Simulation summary

With GGA-PBEsol, we obtain for Mn₃Sb in #63 (at the lattice parameters of Mn₃As) a net moment of 0.80 μB/atom.

With vdW-DF2, we obtain for CrPSiO in #26 (remark: not the ground state; doubtful: it includes the strain energy of another functional's geometry) an energy of formation of -0.76 eV/atom.